crystal; system; method; remark; Ir-Cl distance in the transition state (breaking bond) [Å]; net Bader charge on the adsorbate in the transition state [e]; zero-point correction to the forward barrier [eV]
IrCl(CO)3(ads) → Ir(CO)3(ads) + Cl(ads) on Ir(111) at a C2H5 precoverage of 3.9 nm⁻²; A = 1.03 nm²; rev-vdW-DF2; the saddle has no imaginary mode on a rigid slab; 2.75; -0.66; -0.01